Computed values

With transition-state theory on optB88-vdW//r2SCAN+rVV10 (no better than guessing on published processes), we obtain for the initial uptake of tetrakis(dimethylamido)hafnium after the inhibitor butanal (100 Pa; a full layer wherever it stays) on bare W(110) versus amorphous TiO2 with 4.1 OH per nm² (precursor at 10 Pa) (remark: r2SCAN+rVV10 missed its lab check on sticking probabilities; first steps on ideal surfaces, not a film's selectivity; one patch of a glass that a learned potential made; this approach missed its lab check on selectivity; uptake on TiO2 is rough; uptake on W(110) may be too high) a log10 of the uptake rate ratio of W(110) to TiO2 at 150 °C of -16.1, a log10 of the uptake rate ratio of W(110) to TiO2 at 250 °C of -15.1 and a log10 of the uptake rate ratio of W(110) to TiO2 at 350 °C of -14.3.